Simulation summary

We ran RPBE ΔSCF on r2SCAN+rVV10 geometries on a surface Ta atom (bonded to 4 N, and to Se of the adsorbate; 0.6 Å below the adsorbate-free surface's top heavy atom) beside reacted H2Se (split into HSe (on Ta) and H (on N)) on uncovered, distorted (100) face of TaN in its cubic phase (adsorption density 0.65 nm⁻²) (remark: its lab check passed, but had no case like this; the thin slab distorts; the surface is metastable, as it has a lower form; the slab is probably too thin, so it may be 0.4 eV off; other products may be lower) and found that its core-level Ta 4f7/2 binding-energy shift (relative to the substrate's own line) is -0.62 eV.